TlRbLi₂TeSe (Pmm2, no. 25), superlattice with a 3 + 3 repeat by r²SCAN-L → directionally averaged hole effective mass (harmonic mean) 0.620 m_0
ScCoBC (Pmm2, no. 25), superlattice with a 1 + 1 repeat by TASK → D(E) averaged from about 0.4 eV below to about 0.4 eV above EF 0.497 states/eV per atom